We ran vdW-DF-C09 on Al3CuPdNiZr3 (P-6, hexagonal) and found that its energy of formation is -0.6 eV per atom.